{"formula": "Pb4SnSe2STe2", "sg": "Amm2", "xc": "hybrid DFT (HSE06)", "remark": "doubtful: it includes the strain energy of another functional's geometry", "enthalpy of mixing ΔH_mix from the I4mm end members Pb₄SnSe₃Te₂ and Pb₄SnS₃Te₂ [meV/atom]": 5.730}